1. Ta2Pd (space group I4/mcm, No. 140): GGA-PBEsol DOS within ~0.2 eV of E_F 0.962 states/eV per atom
2. HfMnSb (space group P4/nmm, No. 129), on the lattice of TiMnSb: N12 DOS within ~0.2 eV of E_F 0.727 states/eV per atom
3. NiW (space group Pm-3m, No. 221): GGA-PBEsol DOS within ~0.2 eV of E_F 1.402 states/eV per atom, average Fermi velocity 3.278 10⁵ m/s
4. Hf6MoCu (space group Pmmm, No. 47), on the lattice of Ti6MoCu: rev-vdW-DF2 DOS within ~0.2 eV of E_F 0.840 states/eV per atom
5. PdPt2Sb2 (space group R-3m, No. 166), +2% uniaxial strain along [11-20]: r²SCAN DOS within ~0.2 eV of E_F 0.356 states/eV per atom, strain energy per atom 1.484 meV atom⁻¹, axial stress under uniaxial loading (tensile positive) 1.201 GPa
6. Y3Ge7 (space group Cmmm, No. 65): TM DOS within ~0.2 eV of E_F 0.383 states/eV per atom
7. TiMnAs (space group P-62m, No. 189): PBEsol+SOC DOS within ~0.2 eV of E_F 0.732 states/eV per atom
8. LiScTaCoCu2Al3 (space group Pm), +1.6% biaxial strain in the (001) plane: optB86b-vdW DOS within ~0.2 eV of E_F 0.730 states/eV per atom
9. UCo4Al (space group F-43m): r²SCAN DOS within ~0.2 eV of E_F 1.246 states/eV per atom
10. Zr2MoC2 (space group P-6m2, No. 187): r²SCAN DOS within ~0.2 eV of E_F 0.358 states/eV per atom
11. CoCuSn (space group I4mm, No. 107), at 8 GPa: LDA DOS within ~0.2 eV of E_F 0.703 states/eV per atom, average Fermi velocity 3.529 10⁵ m/s, spin polarization near E_F -28.51 %, maximum local spin moment 0.591 Bohr magnetons
12. Zr4SiN5 (space group R-3m): GGA-PBEsol DOS within ~0.2 eV of E_F 0.345 states/eV per atom